| compound | symmetry | system | theory | electron work function [eV] | measured |
|---|---|---|---|---|---|
| hexagonal iron monogermanide(10-10) surface | P6/mmm, no. 191 | 15.6 Å film | GGA-PBEsol | 4.59 | - |
| NiSi | Pmmn | (010) surface, 9.8 Å film | AM05 | 4.67 | NiSi (Pnma): work function 4.82 eV |